DFT results

crystal & space group & system & theory & result \\
\hline
PdBe$_5$ & F$\bar{4}$3m, #216 & DFT-r2SCAN optimised crystal structure & GGA-PBEsol & ρ₀ × λ, isotropic constant electron mean free path 26.0 ×10⁻¹⁶ Ω m² \\
BaHg$_2$Tl$_2$ & P4$_2$/mnm, #136 & DFT-r2SCAN optimised crystal structure & LAK & resistivity–mean free path product for transport along a, constant-λ approximation 38.0 ×10⁻¹⁶ Ω m²; c-axis ρ₀λ figure of merit in the constant-mean-free-path approximation 21.0 ×10⁻¹⁶ Ω m²; resistivity times electron mean free path (same λ for all states, from the directional mean of the conductivity) 30.0 ×10⁻¹⁶ Ω m² \\
Li2CdPb & Fm-3m & r2SCAN structure & LAK & ρ₀ × λ, isotropic constant electron mean free path 12.2 ×10⁻¹⁶ Ω m² \\
TiRuSi & Ima2, #46 & at the r2SCAN equilibrium geometry, lattice constants ordered c < a < b & r²SCAN & resistivity–mean free path product for transport along a, constant-λ approximation 18.8 ×10⁻¹⁶ Ω m²; resistivity–mean free path product for transport along b, constant-λ approximation 68.0 ×10⁻¹⁶ Ω m²; c-axis ρ₀λ figure of merit in the constant-mean-free-path approximation 54.6 ×10⁻¹⁶ Ω m²; resistivity times electron mean free path (same λ for all states, from the directional mean of the conductivity) 34.8 ×10⁻¹⁶ Ω m² \\
B2 LaMg & Pm-3m & r2SCAN structure & GGA-PBEsol & ρ₀ × λ, isotropic constant electron mean free path 15.7 ×10⁻¹⁶ Ω m² \\
HfIrSn & P$\bar{6}$2m, #189 & DFT-r2SCAN optimised crystal structure & r2SCAN + spin-orbit coupling & resistivity–mean free path product for transport along a, constant-λ approximation 306 ×10⁻¹⁶ Ω m²; c-axis ρ₀λ figure of merit in the constant-mean-free-path approximation 13.4 ×10⁻¹⁶ Ω m²; resistivity times electron mean free path (same λ for all states, from the directional mean of the conductivity) 37.1 ×10⁻¹⁶ Ω m² \\
PbNb3S6 & P63/mcm & r2SCAN structure & LAK & resistivity–mean free path product for transport along a, constant-λ approximation 26.7 ×10⁻¹⁶ Ω m²; c-axis ρ₀λ figure of merit in the constant-mean-free-path approximation 612 ×10⁻¹⁶ Ω m²; resistivity times electron mean free path (same λ for all states, from the directional mean of the conductivity) 39.1 ×10⁻¹⁶ Ω m² \\
LaMgSi$_2$ & I4$_1$/amd, #141 & DFT-r2SCAN optimised crystal structure & r²SCAN & resistivity–mean free path product for transport along a, constant-λ approximation 27.3 ×10⁻¹⁶ Ω m²; c-axis ρ₀λ figure of merit in the constant-mean-free-path approximation 58.0 ×10⁻¹⁶ Ω m²; resistivity times electron mean free path (same λ for all states, from the directional mean of the conductivity) 33.1 ×10⁻¹⁶ Ω m² \\